Computed values

According to PET-MAD-S 1.6 (machine-learned potential), Cu5InF8 (#12) (remark: doubtful: it relaxed to a cell whose proportions differ from the given one's by over 8%) has a volume of 14 Å³/atom. According to MACE-MPA-0 (machine-learned potential), CaFeSb2O6 (#146) has a bulk modulus of 86 GPa. According to PET-OMAD-S+D3(BJ) (machine-learned potential), In2GaAl2BAs6 (#1) (ordered, space group Cm, 50% unlike pairs) has an energy relative to the Cm order with 30% unlike pairs of -0.688 meV/atom. At the PET-MAD-S 1.6+D3(BJ) (machine-learned potential) level, AuCd2GaS4 (#121) shows a lowest optical phonon at the zone centre (negative if imaginary) of -44.84 cm⁻¹. Experiment gives unstrained Al4CO4 (orthorhombic) a refractive index of 2.01 (at 589 nm, greatest principal value). At the r2SCANh level, aluminium tetraoxycarbide (Al4CO4) (#36) (+1% [100] uniaxial strain) shows an onset of strong absorption (10 per μm) of 5.920 eV, a reflectance at 589 nm of 7.681 %, a refractive index at 589 nm of 1.767, an extinction coefficient at 589 nm of 0.000, a refractive index at 193 nm of 2.177 and an extinction coefficient at 193 nm of 0.189. At the WC level, BaIrGa6 (P4/mmm) shows a density of states within about 0.2 eV of the Fermi level of 0.373 states/eV per atom. At the DFT-PBEsol level, SrCaAg2AsP (P-3m1) (+1.5% biaxial strain in the (0001) plane) shows an energy relative to the unstrained cell of 5.351 meV/atom and a mean in-plane stress, positive in tension of 2.553 GPa. According to DFT-HSE06, Ti4MnMoNi2 (P4/mmm) has a bulk modulus of 176 GPa. According to rev-vdW-DF2, AuBiTe (#15) (under biaxial strain of +2.4% in the (001) plane, other dimensions fixed) has a calculated band gap of 0.2 eV. At the DFT (LDA) level, LaPt2Ga (#194) (remark: doubtful) shows a density of states within about 0.2 eV of the Fermi level of 0.482 states/eV per atom. According to DFT-r2SCAN, Pt2NiSi (#69) has a volume of 13 Å³/atom. According to GW (G0W0 from PBEsol), Pt7Pd (#225) (P = 12 GPa) has a density of states within about 0.2 eV of the Fermi level of 1.649 states/eV per atom. According to DFT-PBEsol, Ru4FeAl3 (#123) (-2.25% [001] uniaxial strain) has a net magnetic moment of 0.0 μB/atom. At the DFT-r2SCAN level, Ba2In7Sn (#115) (-0.5% [110] uniaxial strain) shows a lattice constant a of 5.069 Å, a lattice constant c of 11.89 Å, a density of 6.503 g/cm³, a mean distance to the nearest neighbour of 3.091 Å, a shortest distance from Sn to its first shell of neighbours of 2.978 Å and a longest distance from Sn to its first shell of neighbours of 2.978 Å. At the MACE-MPA-0 (machine-learned potential) level, Co3CuNi4 (#8) (+1.5% (001) biaxial strain) shows an energy relative to the unstrained cell of 6.012 meV/atom and a mean in-plane stress, positive in tension of 5.630 GPa. According to HSE06+D3(BJ), C8H7BrO2Ru (P-1) (remark: doubtful) has a hole mass (harmonic mean over directions) of 7.765 m_e. According to rVV10, C12H18Cd2Cl4N6S2 (P-1) (remark: doubtful) has a hole mass (harmonic mean over directions) of 6.325 m_e. According to TM, Ba3Mn2FeO9 (#156) (remark: doubtful: it includes the strain energy of another functional's geometry) has a formation energy of -2.3 eV/atom. At the SOGGA level, CoPt12Rh3 (P4/mmm) shows a net magnetic moment of 0.2 μB/atom. At the DFT-HSE06 level, ordered In0.8Ga0.2N (#82) (+1.2% (001) biaxial strain) shows a volume of 15 Å³/atom. At the DFT-r2SCAN level, zinc polonide (ZnPo) (#216) shows a longitudinal speed of sound in a polycrystal of 3.087 km/s, a transverse speed of sound in a polycrystal of 1.657 km/s and an elastic Debye temperature of 174.2 K. At the PET-OMat-S (machine-learned potential) level, Ta2NbN3 (#174) (-0.75% (0001) biaxial strain) shows a volume of 12 Å³/atom. At the MACE-MPA-0 (machine-learned potential) level, Mn4Fe (#87) (remark: doubtful: it relaxed to a cell whose proportions differ from the given one's by over 8%) shows a volume of 11 Å³/atom. According to SevenNet-l3i5 (machine-learned potential), ordered Sr0.5Ca0.5Se2 (#74) has a volume of 29 Å³/atom.